Calculated properties

The neutral $\mathrm{La_{Zr}}$ defect in LaZr$_{2}$CrN$_{4}$ (space group P2$_{1}$/m) (calculated in a cell of 32 atoms) was studied in HSE03, where its net spin moment of the cell equals 11.92 μB.

a (100)-oriented ClMoO₅PRb surface (space group P4/nmm) (slab thickness = 12.9 Å) was studied in GGA-PBEsol, where its largest spin moment on one atom equals 0.371 μB.

a (110)-oriented Sc$_{8}$PdCu$_{2}$ surface (space group C2/m) (13.4 Å thick layer) was studied in SG4, where its work function equals 3.03 eV.

The $\mathrm{Pb_{Sc}}$ defect in a sheet of Sc$_{2}$Se$_{3}$ (scandium(III) selenide) (substitution level 1/14) was studied in r²SCAN (remark: doubtful), where its ionization potential equals 6.52 eV.

a (101)-oriented AgSn$_{4}$ surface (space group P4/nbm) (4.4 Å thick layer) was studied in DFT-LDA (remark: doubtful: it includes the strain energy of another functional's geometry), where its surface energy equals 0.61 J/m².

Fe substituting for Co in CoAuSn2 (space group P-3m1) (1 in 9) was studied in r2SCAN+rVV10 (remark: doubtful), where its net spin moment of the cell equals 1.766 μB.

The $\mathrm{Pt_{Ni}}$ defect in HfNiSi$_{2}$ (space group P4/nmm) (substitution level 1/8) was studied in r²SCAN, where its substitution energy equals -0.05 eV.

Within HSE, FrSnAs (space group P6$_{3}$mc) is found to have a mean electron mass of 0.24 electron masses.

Within HSE, Pt$_{5}$Ni$_{6}$ (space group P1) is found to have a density of states within about 0.4 eV of the Fermi level of 0.318 states/eV per atom, a spin polarisation near the Fermi level of -30.33 % and a largest spin moment on one atom of 1.238 μB.

a (111)-oriented Ca$_{2}$Rh surface (space group Fm$\bar{3}$m) (11.8 Å thick layer) was studied in r²SCAN, where its work function equals 2.62 eV.

Within HSE, the neutral $\mathrm{V_{Cr}}$ defect in HfCrAl$_{4}$ (space group Pmma) (calculated in a cell of 24 atoms) is found to have a density of states within about 0.4 eV of the Fermi level of 0.351 states/eV per atom, a spin polarisation near the Fermi level of 2.41 %, a net spin moment of the cell of 8.164 μB and a largest spin moment on one atom of 2.994 μB.

Within GGA-PBEsol, the neutral $\mathrm{V_{S}}$ defect (site 2 of 8) in Mg$_{2}$HgZn$_{5}$S$_{8}$ (space group P3m1) (64-atom simulation cell, with respect to the elemental phases) is found to have a defect formation energy of 2.28 eV.

A neutral K interstitial in KHBrI (space group Pm) (48-atom cell, from the pure elements) was studied in HSE (remark: doubtful: it includes the strain energy of another functional's geometry), where its defect formation energy equals 0.86 eV.

Within r²SCAN, the neutral $\mathrm{V_{Nb}}$ defect in Sr$_{2}$FeNbO$_{6}$ (strontium iron niobate) (space group P2$_{1}$/c) (calculated in a cell of 40 atoms) (remark: not the ground state) is found to have a net spin moment of the cell of 15 μB and a largest spin moment on one atom of 3.719 μB.

Within rev-vdW-DF2, a 2D form of PbAt$_{2}$ (space group R$\bar{3}$m) (layer count 1) is found to have an electron affinity of 4.04 eV.

TiIn$_{7}$As$_{5}$Sb$_{3}$ (space group Cm) (two widely spaced dopants) was studied in SevenNet-0 (machine-learned potential) (remark: doubtful: the cells may differ in a second way, such as a distortion that only some of them made, so their differences needn't come from the stated change), where its interaction energy of the pair (negative for attraction) equals -0.282 eV.